1. monoclinic SrZnAl (C2/m): DFT-r2SCAN ε″ (interband, 0.5 eV) 26, ε″ (interband, 0.75 eV) 32, ε″ (interband, 1 eV) 26, ε″ (interband, 1.25 eV) 22, ε″ (interband, 1.5 eV) 24, ε″ (interband, 2 eV) 25
2. Hf2ZrIrCu2Al3 (Amm2): DFT-r2SCAN ε″ (interband, 3 eV) 13, ε″ (interband, 5 eV) 8.8
3. LaNi2Ge (R-3m): DFT-r2SCAN ε″ (interband, 0.5 eV) 39, ε″ (interband, 0.75 eV) 29, ε″ (interband, 1 eV) 21, ε″ (interband, 1.25 eV) 19, ε″ (interband, 1.5 eV) 26, ε″ (interband, 2 eV) 14
4. tetragonal RhIrAl₂ (P4/mmm): DFT-r2SCAN ε″ (interband, 3 eV) 12, ε″ (interband, 5 eV) 6.2
5. hexagonal SmIr₃B₂ (P6/mmm): DFT-r2SCAN ε″ (interband, 0.5 eV) 44, ε″ (interband, 0.75 eV) 42, ε″ (interband, 1 eV) 24, ε″ (interband, 1.25 eV) 18, ε″ (interband, 1.5 eV) 21, ε″ (interband, 2 eV) 22
6. hexagonal ScMg₂Zn₆ (P6/mmm): DFT-r2SCAN ε″ (interband, 3 eV) 12, ε″ (interband, 5 eV) 4.5
7. hexagonal La₂Fe₂I (P6₃/mmc): r2SCAN+rVV10 ε″ (interband, 0.5 eV) 13, ε″ (interband, 0.75 eV) 15, ε″ (interband, 1 eV) 16, ε″ (interband, 1.25 eV) 17, ε″ (interband, 1.5 eV) 15, ε″ (interband, 2 eV) 18
8. Hf3In4 (P4/mbm): DFT-r2SCAN ε″ (interband, 0.5 eV) 67, ε″ (interband, 0.75 eV) 59, ε″ (interband, 1 eV) 44, ε″ (interband, 1.25 eV) 34, ε″ (interband, 1.5 eV) 26, ε″ (interband, 2 eV) 26
9. hexagonal Hf₃Zr₃NiSn₂ (P6̄2m): DFT-r2SCAN ε″ (interband, 3 eV) 12, ε″ (interband, 5 eV) 9.6
10. tetragonal Sr₂Pd₄ZnIn₃ (P4̄m2): DFT-r2SCAN ε″ (interband, 3 eV) 5.8, ε″ (interband, 5 eV) 4.2
11. cubic Sc₆BBi₂ (Fm3̄m): DFT-r2SCAN ε″ (interband, 3 eV) 12, ε″ (interband, 5 eV) 9.2
12. tetragonal DyRuAsO (P4/nmm): DFT-r2SCAN ε″ (interband, 0.5 eV) 4.4, ε″ (interband, 0.75 eV) 4.8, ε″ (interband, 1 eV) 4.7, ε″ (interband, 1.25 eV) 4.9, ε″ (interband, 1.5 eV) 4.4, ε″ (interband, 2 eV) 14
13. orthorhombic Ag₇Zn₃Ga₂ (Fmmm): DFT-r2SCAN ε″ (interband, 0.5 eV) 120, ε″ (interband, 0.75 eV) 60, ε″ (interband, 1 eV) 36, ε″ (interband, 1.25 eV) 27, ε″ (interband, 1.5 eV) 20, ε″ (interband, 2 eV) 15
14. tetragonal SrNiGa₆ (P4/mmm): DFT-r2SCAN ε″ (interband, 0.5 eV) 61, ε″ (interband, 0.75 eV) 50, ε″ (interband, 1 eV) 35, ε″ (interband, 1.25 eV) 22, ε″ (interband, 1.5 eV) 17, ε″ (interband, 2 eV) 21
15. orthorhombic Sr₂MgCu (Amm2): DFT-r2SCAN ε″ (interband, 3 eV) 3.4, ε″ (interband, 5 eV) 1.7
16. Y2Pt2Zn15 (R-3m): DFT-r2SCAN ε″ (interband, 0.5 eV) 114, ε″ (interband, 0.75 eV) 84, ε″ (interband, 1 eV) 53, ε″ (interband, 1.25 eV) 34, ε″ (interband, 1.5 eV) 24, ε″ (interband, 2 eV) 15